ordered SnS$_{0.5}$Se$_{1.5}$ [P$\bar{6}$m2] by PBE (remark: doubtful) => density of states within about 0.4 eV of the Fermi energy 0.386 states/eV per atom
Mo$_3$Ru$_3$Al$_5$ [Cm] by LDA => cell volume per atom 14 A^3/atom
Ba2ZrSnO6 [P4/mmm] by MACE-MPA-0 (machine-learned potential) (remark: without LO-TO splitting) => highest phonon wavenumber at q = 0 (without LO–TO splitting) 687 cm-1
Al4P3Sb [Cm], +2.4% shear strain between [010] and [001] by LAK => strain energy 2.184 meV per atom, shear stress τ 1.268 GPa
Co$_2$InCu [Cm], using the Co$_2$AgCu cell parameters by PBEsol => density of states within about 0.2 eV of the Fermi energy 0.969 states/eV per atom, avg. Fermi velocity v$_F$ 2.420 10⁵ m/s, electron spin polarization in an energy window around E$_F$ -57.06 %, max. atomic spin moment m$_s$ 1.389 Bohr magnetons
Ti$_3$NbN$_4$ [I4/mmm], (110)-plane biaxial strain: +1%, cell clamped out of plane by CHGNet 0.3.0 (machine-learned potential) => strain energy 3.136 meV per atom, average in-plane stress (tensile positive) 5.118 GPa
Cu$_3$Al [P4/mmm], -4.5% uniaxial deformation along [001] by r2SCAN => density of states within about 0.2 eV of the Fermi energy 0.287 states/eV per atom, avg. Fermi velocity v$_F$ 10.36 10⁵ m/s
AuHg [P6$_3$/mmc] by PBEsol => density of states within about 0.2 eV of the Fermi energy 0.242 states/eV per atom, avg. Fermi velocity v$_F$ 11.59 10⁵ m/s, elastic modulus C$_{11}$ 84.33 GPa, elastic modulus C$_{12}$ 85.33 GPa, elastic modulus C$_{13}$ 65.22 GPa, elastic modulus C$_{33}$ 198.1 GPa
ordered Sn$_{0.5}$Si$_{2.5}$Ge$_2$C [Pm] by optB88-vdW (remark: doubtful) => density of states within about 0.4 eV of the Fermi energy 0.224 states/eV per atom
TiPtSi$_4$ [Amm2] by r2SCAN => E$_{form}$ -0.1 eV per atom
AlCNi$_3$ [Pm$\bar{3}$m] by PBE => cell volume per atom 11 A^3/atom
ScTaC$_2$ [P6$_3$/mmc], (11$\bar{2}$0) biaxial strain, ε = +0.5% by PBE => density of states within about 0.2 eV of the Fermi energy 0.157 states/eV per atom, strain energy 0.815 meV per atom, average in-plane stress (tensile positive) 2.322 GPa
La$_2$CrO$_4$ [I4/mmm] by PBEsol => E$_{form}$ -2.8 eV per atom
ilmenite TiFeO$_3$ by PW91 (remark: doubtful: it includes the strain energy of another functional's geometry) => structural energy difference relative to the Cmcm form -139.6 meV per atom
AgCdFeF6 [P321] by r2SCAN => magnetic moment 0.6 μ_B/atom
rocksalt calcium monosulfide [Fm$\bar{3}$m], -1% uniaxial deformation along [001] by PBE => strain energy 0.943 meV per atom, tension-positive uniaxial stress -1.232 GPa